Formula & Space group & Case & Functional & Ionization potential [eV] \\
\hline
CuGeAsS & R3m & (11-20) surface, 9.6 Å film & r2SCAN-L & 4.89 \\